DFT results

[LDA] GaAlP2 (11-20) surface (P3m1), 3.8 Å slab: ionization energy = 6.04 eV
[PBEsol] HfCoNiSi2 (I-4m2): near-Fermi-level density of states (DOS, window half-width ≈ 0.4 eV) = 0.627 states/eV per atom, spin polarization ratio near the Fermi energy = -1.10 %, largest on-site spin moment = 0.485 μB
[Stillinger-Weber (force field)] Hg3Zn2Te5 (Imm2): cell volume per atom = 31.4 Å³ per atom
[PBE] BiSb3Te4Se2, neutral Sb-on-Se antisite (site 2 of 2) in a sheet, 20-atom cell (remark: doubtful: the moment doesn't fit the electron count, so bands are partly filled on this k-mesh): theoretical widest band gap in the vicinity of the Fermi level = 0.585 eV, theoretical ε(lowest unoccupied) − ε(highest occupied) = 0.000 eV